ZnSnP14 [Pnma], +3% uniaxial strain along [010] by r2SCAN meta-GGA => strain energy Es 9.571 meV per atom, stress along the uniaxial loading direction (positive for tension) 4.729 GPa
Ag8Li [P-3m1, No. 164], -1.5% uniaxial strain along [0001] by CHGNet 0.3.0 (machine-learned potential) => strain energy Es 0.751 meV per atom, stress along the uniaxial loading direction (positive for tension) -0.980 GPa
bronze-phase TiO2, +0.5% uniaxial strain along [100] by CHGNet 0.3.0 (machine-learned potential) => strain energy Es 0.156 meV per atom, stress along the uniaxial loading direction (positive for tension) 0.795 GPa
FrAgSnCl2F4 [C2, No. 5], +1.6% biaxial strain in the (001) plane, other dimensions held by r2SCAN+rVV10 => strain energy Es 1.994 meV per atom, avg. in-plane stress (+ = tension) 0.769 GPa
Rh3Co13 [Cmm2, No. 35], -2% biaxial strain in the (010) plane by DFT (PBEsol) (remark: doubtful) => strain energy Es 15.05 meV per atom
orthorhombic SiSe2, +3% biaxial strain in the (001) plane by r2SCAN+D3(BJ) => strain energy Es 3.037 meV per atom, avg. in-plane stress (+ = tension) 0.569 GPa
YIn5AlN7 [R3m, No. 160], +2% biaxial strain in the (0001) plane by r2SCAN meta-GGA => strain energy Es 12.09 meV per atom, avg. in-plane stress (+ = tension) 7.859 GPa
A15 Nb3Ge, -1.5% biaxial strain in the (111) plane by PET-MAD-S 1.6 (machine-learned potential) => strain energy Es 5.538 meV per atom, avg. in-plane stress (+ = tension) -3.475 GPa
YZnAl [P6_3/mmc, No. 194], -1.2% biaxial strain in the (0001) plane by r2SCAN meta-GGA => strain energy Es 3.084 meV per atom, avg. in-plane stress (+ = tension) -2.107 GPa
Mg2SeS [P-4m2, No. 115], -3% uniaxial strain along [100] by DFT (PBEsol) => strain energy Es 3.455 meV per atom, stress along the uniaxial loading direction (positive for tension) -1.536 GPa
CaAgSb [Pnma, No. 62], +1.5% biaxial strain in the (001) plane, other dimensions held by DFT (PBEsol) => strain energy Es 3.771 meV per atom, avg. in-plane stress (+ = tension) 1.803 GPa
Sc3Mn2IrSnGe2 [Amm2, No. 38], +4.5% uniaxial strain along [010], other dimensions held by DFT (PBEsol) (remark: doubtful) => strain energy Es 14.22 meV per atom
MoFe4Au [F-43m], +1% biaxial strain in the (001) plane by EAM (force field) => strain energy Es 2.342 meV per atom, avg. in-plane stress (+ = tension) 2.820 GPa
α-Si3N4, +3.6% shear strain between [0001] and [11-20] by GFN1-xTB (tight binding) => strain energy Es 3.798 meV per atom, τ 2.960 GPa
Sc3AsSeS [Imm2, No. 44], -0.5% biaxial strain in the (001) plane by SevenNet-0 (machine-learned potential) => strain energy Es 0.371 meV per atom, avg. in-plane stress (+ = tension) -0.609 GPa
cubic PuAl3, +4.5% biaxial strain in the (001) plane, other dimensions held by DFT (PBEsol) (remark: doubtful) => strain energy Es 44.18 meV per atom
MgRh4CoGa2 [P4/mmm, No. 123], +2.4% shear strain between [001] and [110] by r2SCAN meta-GGA (remark: doubtful: the cells may be in different spin or electronic states, so their differences needn't come from the stated change) => strain energy Es 0.917 meV per atom
Nb2SeS [Cm, No. 8], +1% biaxial strain in the (001) plane by PET-MAD-S 1.6 (machine-learned potential) => strain energy Es 2.233 meV per atom, avg. in-plane stress (+ = tension) 2.183 GPa
Mg5PdIn2 [I4/mmm, No. 139], -0.5% biaxial strain in the (001) plane by mBEEF => strain energy Es 0.360 meV per atom, avg. in-plane stress (+ = tension) -0.506 GPa
Sn2Ge5Se3Te4 [Cm, No. 8], +3% biaxial strain in the (100) plane, other dimensions held by r2SCAN meta-GGA => strain energy Es 13.45 meV per atom, avg. in-plane stress (+ = tension) 2.405 GPa
SnSeTe, isolated sheet, +3% biaxial strain in its plane by DFT-LDA => strain energy Es 10.31 meV per atom, mean in-plane stress (σxx + σyy)/2 (negative in compression) 2.780 N/m
Ga4B3As7 [R3m, No. 160], +2% biaxial strain in the (0001) plane, other dimensions held by DFT (PBEsol) => strain energy Es 9.166 meV per atom, avg. in-plane stress (+ = tension) 3.782 GPa
La2Pd4Al3Si [P-4m2, No. 115], +0.8% biaxial strain in the (100) plane by r2SCAN meta-GGA => strain energy Es 1.097 meV per atom, avg. in-plane stress (+ = tension) 1.284 GPa
Sr2RuFeO6 [C2/m, No. 12], +1% uniaxial strain along [100], other dimensions held by PET-OMat-S (machine-learned potential) => strain energy Es 0.966 meV per atom, stress along the uniaxial loading direction (positive for tension) 2.451 GPa
HfNi2Al5 [I4/mmm, No. 139], -3% biaxial strain in the (001) plane by CHGNet 0.3.0 (machine-learned potential) => strain energy Es 6.638 meV per atom, avg. in-plane stress (+ = tension) -2.828 GPa
RbCuWO4 [I-4, No. 82], -1.5% biaxial strain in the (001) plane by DFT (PBEsol) => strain energy Es 1.808 meV per atom, avg. in-plane stress (+ = tension) -0.848 GPa
PbO2 [I4_1/amd, No. 141], +2% biaxial strain in the (100) plane by HSEsol => strain energy Es 8.337 meV per atom, avg. in-plane stress (+ = tension) 4.149 GPa
MgZn2O3 [P-3m1, No. 164], -0.8% biaxial strain in the (0001) plane by rigid-ion Morse (force field) => strain energy Es 1.428 meV per atom, avg. in-plane stress (+ = tension) -3.144 GPa
Ti4Mo3 [C2/m], +3% biaxial strain in the (100) plane, other dimensions held by EAM (force field) => strain energy Es 30.86 meV per atom, avg. in-plane stress (+ = tension) 9.252 GPa
La4IrRh3Au2 [Cm, No. 8], +1.5% uniaxial strain along [100] by SevenNet-0 (machine-learned potential) => strain energy Es 0.747 meV per atom, stress along the uniaxial loading direction (positive for tension) 0.661 GPa
Ni2CuIn2 [P-3m1], -1.5% biaxial strain in the (0001) plane by MACE-MPA-0 (machine-learned potential) => strain energy Es 3.894 meV per atom, avg. in-plane stress (+ = tension) -2.542 GPa
Mo3Pt5 [Pmm2, No. 25], +3.6% uniaxial strain along [100] by PET-OMat-S (machine-learned potential) => strain energy Es 11.23 meV per atom, stress along the uniaxial loading direction (positive for tension) 6.943 GPa